Formula & Symmetry & Case & Theory & Remark & Result \\
\hline
rhombohedral CsPbSb & R$\bar{3}$m, No. 166 & - & r2SCAN+rVV10 & - & formation enthalpy -0.43 eV atom⁻¹ \\
rhombohedral CuMgS$_{2}$ & R3m, No. 160 & - & r²SCAN & - & width of the transparency window above the lowest plasmon 2.18 eV; width of the energy window where the principal components of Re ε differ in sign 0.04 eV; CIELAB chroma 39; CIE 1976 lightness (L*) 42; CIELAB a* 34; colour coordinate b* 20 \\
tetragonal PbAl$_{2}$Te$_{4}$ & I422, No. 97 & - & HSE06 & - & calculated minimum vertical gap between the valence and conduction bands 1.56 eV \\
rhombohedral LiIn$_{2}$GeSb & R3m, No. 160 & - & r2SCAN+rVV10 & - & volumetric mass density 5.44 g cm⁻³; E$_{compound}$ − E$_{competing}$ phases 17 meV atom⁻¹; cohesive energy 3.01 eV atom⁻¹; N(E$_{F}$) 0.00 per eV per atom \\
cubic LiAlSi & F$\bar{4}$3m, No. 216 & - & r²SCAN & - & volumetric mass density 1.99 g cm⁻³; E$_{compound}$ − E$_{competing}$ phases -102 meV atom⁻¹; cohesive energy 3.53 eV atom⁻¹ \\
MoTe3O9 & P31c & - & r2SCAN+rVV10 & - & calculated minimum vertical gap between the valence and conduction bands 2.84 eV \\
(210)-oriented monoclinic MnFeGe$_{2}$ surface & P2$_{1}$, No. 4 & - & r²SCAN & - & surface formation energy 1.03 J m⁻² \\
MgBe25Te26 & P3 & temperature: 300 & Boltzmann equation in r2SCAN & - & mean ratio of phonon line width to phonon frequency at 300 K (DFT-BTE, r2SCAN) 0.30 % \\
MgNi2Al & Fm-3m & - & r²SCAN & - & volumetric mass density 5.60 g cm⁻³; E$_{compound}$ − E$_{competing}$ phases 33 meV atom⁻¹; cohesive energy 4.04 eV atom⁻¹; N(E$_{F}$) 0.54 per eV per atom \\
cubic ScIr$_{2}$Al & Fm$\bar{3}$m, No. 225 & - & GGA-PBEsol & - & incompressibility 214 GPa \\
monoclinic Pb$_{3}$MoO$_{6}$ & C2/c, No. 15 & - & HSE06 & - & average volume per atom 18.4 Å³ per atom \\
cubic Ba$_{2}$AuP & Fm$\bar{3}$m, No. 225 & - & r2SCANh & - & calculated bandgap energy 1.24 eV \\
orthorhombic TaNbMo$_{2}$C$_{2}$N$_{2}$ & Pmm2, No. 25 & - & r²SCAN & - & incompressibility 351 GPa \\
monoclinic sodium tetrachlorobismuthate (NaBiCl$_{4}$) & P2/c, No. 13 & - & an optimally tuned hybrid with spin-orbit coupling & - & calculated bandgap energy 4.56 eV \\
Pt12Ga3Sb & P4/mmm & (001) surface & r²SCAN & - & surface formation energy 1.33 J m⁻² \\
VAl & Fd-3m & - & r²SCAN & - & shear modulus 53 GPa; Young's modulus 137 GPa \\
orthorhombic GaAlSbAs & Pmm2, No. 25 & temperature: 300 & Boltzmann equation in PET-MAD, on a structure that the potential relaxed and DFT didn't & - & direction-averaged lattice thermal conductivity at 300 K from the phonon BTE with a machine-learning interatomic potential 20.73 W m-1 K-1; maximum directional lattice thermal conductivity κ$_{lat}$ at T = 300 K (BTE with MLIP force constants) 24.91 W m-1 K-1; κ$_{L}$ along the lowest-κ direction at 300 K (MLIP, BTE) 13.38 W m-1 K-1; ratio of κ$_{L}$ along the most conductive direction to that along the least conductive at 300 K (Boltzmann transport, ML interatomic potential) 1.86; average isotopically pure lattice thermal conductivity at 300 K (BTE, machine-learning potential) 21.00 W m-1 K-1; mean relative phonon linewidth at 300 K (BTE, machine-learning potential) 0.46 % \\
orthorhombic MgZn$_{2}$P$_{2}$ & Fdd2, No. 43 & - & r2SCAN+rVV10 & - & magnetic moment per atom 0.00 μB/atom \\
TlGaO2 & C2 & - & r2SCAN+rVV10 & - & shear modulus 20.9 GPa; Young's modulus 57.3 GPa \\
monoclinic Sc$_{2}$Mo$_{2}$C$_{3}$ & C2/m, No. 12 & spin-orbit: if heavy & isotropic Eliashberg theory in r2SCAN & - & isotropic Migdal–Eliashberg critical temperature 0.0 K \\
orthorhombic GdAuTi$_{2}$O$_{6}$ & Pmc2$_{1}$, No. 26 & - & r²SCAN & - & volumetric mass density 7.88 g cm⁻³; E$_{compound}$ − E$_{competing}$ phases 155 meV atom⁻¹; cohesive energy 6.22 eV atom⁻¹ \\
(103)-oriented orthorhombic AgPtRhO$_{4}$ surface & Imma, No. 74 & - & r²SCAN & may be polar & surface formation energy 1.47 J m⁻² \\
Ba5Sr2La6Mg16Au18Te13 & P4/mmm & - & r²SCAN & - & magnetic moment per atom 0.00 μB/atom \\
trigonal ScBe$_{2}$C$_{2}$ & P$\bar{3}$m1, No. 164 & - & r²SCAN & - & formation enthalpy -0.34 eV atom⁻¹ \\
RhPdBe2 & Fm-3m & - & GGA-PBEsol & - & formation enthalpy -0.67 eV atom⁻¹ \\
orthorhombic RhPTe & Pbca, No. 61 & temperature: 600, bands: hse06, doping: 21 & Boltzmann transport with scattering in proportion to the density of states (r2SCAN's bands fitted to HSE06's, with spin-orbit coupling) & - & thermoelectric power for 10²¹ electrons/cm³ at 600 K assuming a relaxation time inversely proportional to the density of states -26 μV K⁻¹; thermopower at 600 K for hole doping of 10²¹ cm⁻³ in the DOS scattering model 3 μV K⁻¹ \\
Mo3AlGe5 & C2 & - & r²SCAN & - & shear modulus 129 GPa; Young's modulus 311 GPa \\
Mo3N2 & Fddd & - & vdW-DF-cx & - & volumetric mass density 9.51 g cm⁻³; E$_{compound}$ − E$_{competing}$ phases 52 meV atom⁻¹; N(E$_{F}$) 0.36 per eV per atom \\
orthorhombic FeSb(P$_{2}$O$_{7}$)$_{2}$ & Pna2$_{1}$, No. 33 & - & r2SCAN+U & - & incompressibility 63 GPa \\
monoclinic Rb$_{6}$PdH$_{2}$ & C2/m, No. 12 & - & r2SCAN+rVV10 & - & formation enthalpy -0.11 eV atom⁻¹ \\
cubic K$_{2}$Zn$_{3}$Sn$_{2}$Sb$_{6}$ & I$\bar{4}$3m, No. 217 & temperature: 600, bands: hse06, carriers: holes, doping: 19 & perturbation theory (r2SCAN) & - & electronic contribution to the dielectric constant as entered in AMSET 19.4 \\
CoNi4Be8 & I-42m & - & r²SCAN & - & volumetric mass density 5.22 g cm⁻³; E$_{compound}$ − E$_{competing}$ phases 156 meV atom⁻¹; cohesive energy 4.35 eV atom⁻¹; N(E$_{F}$) 0.45 per eV per atom \\